Calculated properties

We ran r²SCAN on a defect pair of a fluorine dopant on a nitrogen site and a scandium dopant on a gallium site in gallium mononitride (in its lowest form at each charge) (remark: not checked against measurements) and found that its minimum principal component of the elastic dipole tensor for q = 0 (positive = expansive) is 8.2 eV, its P_2 (q = 0), elastic dipole tensor eigenvalue with P_1 ≤ P_2 ≤ P_3 (positive for expansion) is 10.7 eV and its elastic dipole tensor, max. principal value (q = 0, > 0 for expansion) is 16.1 eV.
We ran HSE06 on Cu on Ga's site next to Ga on As's site in zinc-blende GaAs (F-43m) (in its lowest form at each charge) and found that its lowest principal value of the elastic dipole tensor for q = -2, E_F = E_VBM (positive = expansive) is -7.5 eV, its P_2 (principal elastic dipole components ordered P_1 ≤ P_2 ≤ P_3, positive = expansive), q = -2, E_F = E_VBM is 5.1 eV and its maximum principal elastic dipole, charge -2, E_F − E_VBM = 0 (positive for expansion) is 5.1 eV.
We ran DD-r2SCAN on a defect pair of a fluorine dopant on an oxygen site and a fluorine dopant on an oxygen site in alpha-quartz germanium(IV) oxide (P3₁21) (in its lowest form at each charge) (remark: the pair may not be bound; not checked against measurements) and found that its lowest principal value of the elastic dipole tensor for q = +2, E_F = E_VBM (positive = expansive) is -2.9 eV, its P_2 (principal elastic dipole components ordered P_1 ≤ P_2 ≤ P_3, positive = expansive), q = +2, E_F = E_VBM is -0.7 eV and its maximum principal elastic dipole, charge +2, E_F − E_VBM = 0 (positive for expansion) is 1.9 eV.
We ran HSE06 on a defect pair of gallium on a lattice site and interstitial iron in elemental silicon (in its lowest form at each charge) and found that its minimum principal component of the elastic dipole tensor for q = 0 (positive = expansive) is 4.2 eV, its P_2 (q = 0), elastic dipole tensor eigenvalue with P_1 ≤ P_2 ≤ P_3 (positive for expansion) is 4.2 eV and its elastic dipole tensor, max. principal value (q = 0, > 0 for expansion) is 6.0 eV.
When a defect pair of a zirconium dopant on an yttrium site and a zirconium dopant on an yttrium site in C-type yttrium sesquioxide (in its lowest form at each charge) is calculated with HSE06 (remark: the supercell may bias an open shell's anisotropy; not checked against measurements), the lowest principal value of the elastic dipole tensor for q = -1, E_F = E_VBM (positive = expansive) is -8.1 eV, the P_2 (principal elastic dipole components ordered P_1 ≤ P_2 ≤ P_3, positive = expansive), q = -1, E_F = E_VBM is -4.8 eV and the maximum principal elastic dipole, charge -1, E_F − E_VBM = 0 (positive for expansion) is -1.6 eV.
When a rhodium dopant on a zinc site in zinc monoxide (in its lowest form at each charge) is calculated with r²SCAN (remark: not checked against measurements), the lowest principal value of the elastic dipole tensor for q = +1, E_F = E_VBM (positive = expansive) is 3.4 eV, the P_2 (principal elastic dipole components ordered P_1 ≤ P_2 ≤ P_3, positive = expansive), q = +1, E_F = E_VBM is 10.5 eV and the maximum principal elastic dipole, charge +1, E_F − E_VBM = 0 (positive for expansion) is 10.5 eV.
When C on Ge's site next to Ga on Ge's site in diamond-cubic Ge (Fd-3m) (in its lowest form at each charge) is calculated with HSE06, the lowest principal value of the elastic dipole tensor for q = -1, E_F = E_VBM (positive = expansive) is -12.6 eV, the P_2 (principal elastic dipole components ordered P_1 ≤ P_2 ≤ P_3, positive = expansive), q = -1, E_F = E_VBM is -12.6 eV and the maximum principal elastic dipole, charge -1, E_F − E_VBM = 0 (positive for expansion) is -12.0 eV.
We ran PBEsol on interstitial S in monoclinic ZrO2 (P21/c) (in the lowest form on its migration path) (remark: a rival form or path lies close; not checked against measurements) and found that its lowest principal value of the elastic dipole tensor for q = +2, E_F = E_VBM (positive = expansive) is 6.7 eV, its P_2 (principal elastic dipole components ordered P_1 ≤ P_2 ≤ P_3, positive = expansive), q = +2, E_F = E_VBM is 10.3 eV and its maximum principal elastic dipole, charge +2, E_F − E_VBM = 0 (positive for expansion) is 18.2 eV.
When a defect pair of boron on a lattice site and beryllium on a lattice site in carbon (Fd3̄m) (in its lowest form at each charge) is calculated with HSE06, the lowest principal value of the elastic dipole tensor for q = -1, E_F = E_VBM (positive = expansive) is 5.1 eV, the P_2 (principal elastic dipole components ordered P_1 ≤ P_2 ≤ P_3, positive = expansive), q = -1, E_F = E_VBM is 23.1 eV and the maximum principal elastic dipole, charge -1, E_F − E_VBM = 0 (positive for expansion) is 23.1 eV.
When interstitial He in Nb (Im-3m) (in the lowest form on its migration path) is calculated with RPBE (remark: the same calculation in PBEsol missed its lab check), the algebraically smallest eigenvalue of P_ij, the elastic dipole tensor (positive if the crystal expands) is 6.9 eV, the intermediate eigenvalue of the elastic dipole tensor (positive for lattice expansion) is 6.9 eV and the maximum eigenvalue of the elastic dipole tensor P_ij (positive = expansive) is 8.5 eV.
When C on O's site next to interstitial Cu in α-Al2O3 (R-3c) (in its lowest form at each charge) is calculated with r²SCAN (remark: the supercell may bias an open shell's anisotropy; not checked against measurements), the minimum principal component of the elastic dipole tensor for q = 0 (positive = expansive) is 19.1 eV, the P_2 (q = 0), elastic dipole tensor eigenvalue with P_1 ≤ P_2 ≤ P_3 (positive for expansion) is 23.1 eV and the elastic dipole tensor, max. principal value (q = 0, > 0 for expansion) is 33.3 eV.
We ran HSE06 on a defect pair of a sodium dopant on a beryllium site and a beryllium vacancy in wurtzite beryllium monoxide (P6₃mc) (in the lowest form on its migration path) (remark: the pair may not be bound; not checked against measurements) and found that its lowest principal value of the elastic dipole tensor for q = -3, E_F = E_VBM (positive = expansive) is 14.7 eV, its P_2 (principal elastic dipole components ordered P_1 ≤ P_2 ≤ P_3, positive = expansive), q = -3, E_F = E_VBM is 34.2 eV and its maximum principal elastic dipole, charge -3, E_F − E_VBM = 0 (positive for expansion) is 34.9 eV.
When a defect pair of a silicon dopant on a hafnium site and a tungsten dopant on a hafnium site in monoclinic hafnium(IV) oxide (in its lowest form at each charge) is calculated with DD-r2SCAN (remark: not checked against measurements), the lowest principal value of the elastic dipole tensor for q = +2, E_F = E_VBM (positive = expansive) is -23.0 eV, the P_2 (principal elastic dipole components ordered P_1 ≤ P_2 ≤ P_3, positive = expansive), q = +2, E_F = E_VBM is -9.1 eV and the maximum principal elastic dipole, charge +2, E_F − E_VBM = 0 (positive for expansion) is -1.5 eV.
When a defect pair of a carbon dopant on a silicon site and a hafnium dopant on a silicon site in β-trisilicon tetranitride (P6₃/m) (in its lowest form at each charge) is calculated with DD-r2SCAN (remark: not checked against measurements), the minimum principal component of the elastic dipole tensor for q = 0 (positive = expansive) is -1.9 eV, the P_2 (q = 0), elastic dipole tensor eigenvalue with P_1 ≤ P_2 ≤ P_3 (positive for expansion) is 0.4 eV and the elastic dipole tensor, max. principal value (q = 0, > 0 for expansion) is 25.7 eV.
We ran HSE06 on a defect pair of a carbon dopant on an oxygen site and an iron dopant on a gallium site in monoclinic gallium sesquioxide (in its lowest form at each charge) (remark: the pair may not be bound; the supercell may bias an open shell's anisotropy; not checked against measurements) and found that its minimum principal component of the elastic dipole tensor for q = 0 (positive = expansive) is -4.1 eV, its P_2 (q = 0), elastic dipole tensor eigenvalue with P_1 ≤ P_2 ≤ P_3 (positive for expansion) is 10.6 eV and its elastic dipole tensor, max. principal value (q = 0, > 0 for expansion) is 13.4 eV.
When a defect pair of a phosphorus dopant on a silicon site and an yttrium dopant on a zirconium site in zirconium(IV) silicate (I4₁/amd) (in its lowest form at each charge) is calculated with HSE06 (remark: not checked against measurements), the minimum principal component of the elastic dipole tensor for q = 0 (positive = expansive) is 5.2 eV, the P_2 (q = 0), elastic dipole tensor eigenvalue with P_1 ≤ P_2 ≤ P_3 (positive for expansion) is 9.9 eV and the elastic dipole tensor, max. principal value (q = 0, > 0 for expansion) is 10.0 eV.
When a defect pair of a titanium dopant on a silicon site and interstitial nitrogen in 4H-carborundum (in its lowest form at each charge) is calculated with DD-r2SCAN (remark: not checked against measurements), the minimum principal component of the elastic dipole tensor for q = 0 (positive = expansive) is 9.0 eV, the P_2 (q = 0), elastic dipole tensor eigenvalue with P_1 ≤ P_2 ≤ P_3 (positive for expansion) is 18.6 eV and the elastic dipole tensor, max. principal value (q = 0, > 0 for expansion) is 38.0 eV.
We ran r²SCAN on Ga on In's site next to interstitial F in bixbyite In2O3 (Ia-3) (in its lowest form at each charge) (remark: not checked against measurements) and found that its lowest principal value of the elastic dipole tensor for q = -1, E_F = E_VBM (positive = expansive) is -5.6 eV, its P_2 (principal elastic dipole components ordered P_1 ≤ P_2 ≤ P_3, positive = expansive), q = -1, E_F = E_VBM is -1.6 eV and its maximum principal elastic dipole, charge -1, E_F − E_VBM = 0 (positive for expansion) is 0.5 eV.
When P on Si's site next to a vacancy of Si in alpha-quartz SiO2 (P3221) (in its lowest form at each charge) is calculated with r²SCAN (remark: depends on the cell's size; the supercell may bias an open shell's anisotropy; not checked against measurements), the lowest principal value of the elastic dipole tensor for q = +1, E_F = E_VBM (positive = expansive) is -26.1 eV, the P_2 (principal elastic dipole components ordered P_1 ≤ P_2 ≤ P_3, positive = expansive), q = +1, E_F = E_VBM is 2.3 eV and the maximum principal elastic dipole, charge +1, E_F − E_VBM = 0 (positive for expansion) is 14.1 eV.
We ran RPBE on a phosphorus dopant on a ruthenium site in CsCl-type ruthenium monoaluminide (remark: not checked against measurements) and found that its algebraically smallest eigenvalue of P_ij, the elastic dipole tensor (positive if the crystal expands) is 2.4 eV, its intermediate eigenvalue of the elastic dipole tensor (positive for lattice expansion) is 2.4 eV and its maximum eigenvalue of the elastic dipole tensor P_ij (positive = expansive) is 4.5 eV.
When a defect pair of a carbon dopant on a phosphorus site and a tin dopant on an indium site in indium monophosphide (in its lowest form at each charge) is calculated with DD-r2SCAN, the minimum principal component of the elastic dipole tensor for q = 0 (positive = expansive) is -10.5 eV, the P_2 (q = 0), elastic dipole tensor eigenvalue with P_1 ≤ P_2 ≤ P_3 (positive for expansion) is -9.9 eV and the elastic dipole tensor, max. principal value (q = 0, > 0 for expansion) is -9.9 eV.
When Ta on Hf's site next to a vacancy of Zr in HfZrO4 (Pc) (an ordered alloy, in its lowest form at each charge) is calculated with HSE06 (remark: not checked against measurements), the lowest principal value of the elastic dipole tensor for q = -3, E_F = E_VBM (positive = expansive) is 0.9 eV, the P_2 (principal elastic dipole components ordered P_1 ≤ P_2 ≤ P_3, positive = expansive), q = -3, E_F = E_VBM is 12.0 eV and the maximum principal elastic dipole, charge -3, E_F − E_VBM = 0 (positive for expansion) is 13.7 eV.
When a nickel dopant on an aluminum site in aluminium arsenide (in its lowest form at each charge) is calculated with r²SCAN (remark: not checked against measurements), the lowest principal value of the elastic dipole tensor for q = -1, E_F = E_VBM (positive = expansive) is -3.2 eV, the P_2 (principal elastic dipole components ordered P_1 ≤ P_2 ≤ P_3, positive = expansive), q = -1, E_F = E_VBM is -3.2 eV and the maximum principal elastic dipole, charge -1, E_F − E_VBM = 0 (positive for expansion) is 1.0 eV.
We ran PBEsol on a defect pair of a sulfur dopant on an oxygen site and an oxygen vacancy in hafnon (hafnium(IV) silicate) (in the lowest form on its migration path) (remark: not checked against measurements) and found that its minimum principal component of the elastic dipole tensor for q = 0 (positive = expansive) is 0.2 eV, its P_2 (q = 0), elastic dipole tensor eigenvalue with P_1 ≤ P_2 ≤ P_3 (positive for expansion) is 5.3 eV and its elastic dipole tensor, max. principal value (q = 0, > 0 for expansion) is 21.5 eV.